DFT results

monoclinic ordered Sc$_{0.25}$Ga$_{0.25}$Al$_{0.5}$N (space group Pm) | PET-MAD-S 1.6 (machine-learned potential) | K$_{0}$: 180 GPa
InGa2Al3As4Bi2 (space group Cm) | DFT (PBEsol) | K$_{0}$: 56 GPa